Simulation summary

We ran PBEsol on AlTaO₄ in P2/c and found that its mean Al-site bond distance (CN = 6) is 1.918 Å. When InAlO₃ in C2/m is calculated with r²SCAN, the mean Al-site bond distance (CN = 6) is 1.957 Å. When YAl₃N₄ in C2/m is calculated with PBE, the mean Al-site bond distance (CN = 6) is 2.151 Å. We ran PBEsol on ScAlN₂ in P2/m and found that its mean Al-site bond distance (CN = 6) is 2.101 Å. When YSc₂AlN₄ in Cm is calculated with PBEsol, the mean Al-site bond distance (CN = 6) is 2.152 Å. We ran PBEsol on AlInN₂ in Cm and found that its mean Al-site bond distance (CN = 6) is 2.111 Å.